Simulation summary

With RPBE, we obtain for the Zn-decorated Σ5(001) twist GB in fcc-Cu (GB solute coverage = 1.56 atoms nm⁻²) (remark: the same calculation in r2SCAN missed its lab check) an E_seg at the most stable site (reference: most stable site in bulk Cu, negative = bound) of -0.11 eV.